First-principles data

PBEsol ΔSCF on r2SCAN geometries gives a Sn–vacancy defect pair (Sn_In–v_Ga) in CuAu-I ordered GaInAs2 (space group P-4m2, no. 115) (In and Ga in alternate (001) planes (the real alloy is mostly random), charge -2, atom: Sn with 4 As at 2.59 to 2.65 Å, part of the defect) (remark: such values missed their lab check, which had only other elements; one k-point can split like atoms by about 0.3 eV) a Sn 3d BE shift referenced to the tin-on-indium defect with charge +1 of -0.71 eV.
HSE06 ΔSCF on r2SCAN geometries gives C on As's site next to Sn on Ga's site in zinc-blende GaAs (space group F-43m) (charge 0, atom: Sn with 1 C at 2.21 Å and 3 As at 2.64 Å, part of the defect) (remark: such values missed their lab check, which had only other elements; one k-point can split like atoms by about 0.3 eV) a Sn 3d BE shift referenced to the tin-on-gallium defect with charge +1 of -0.27 eV.
HSE06 ΔSCF on r2SCAN geometries predicts that a F–vacancy defect pair (F_O–v_Sn) in tetragonal SnO (charge -1, atom: Sn with 3 O at 2.09 to 2.26 Å and 1 F at 2.34 Å, 2.3 Å from the defect) (remark: such values missed their lab check, which had only other elements) has a Sn 3d core-level shift (CLS) referenced to the ideal bulk crystal of -0.14 eV.